Simulation summary

Crystal & Space group & System & Method & Remark & ΔE$_f$ [eV] \\
\hline
InGa5Al2N8 & C222 & neutral Ga vacancy (site 2 of 3), 32-atom cell, from the pure elements & r2SCAN+rVV10 & - & 7.42 \\
HfZr$_2$Pt$_4$Sb$_4$ & I$\bar{4}$2m & neutral $\mathrm{V_{Zr}}$ defect, vs. pure elements, 33 atoms/cell & vdW-DF2 & doubtful: it includes the strain energy of another functional's geometry & 2.44 \\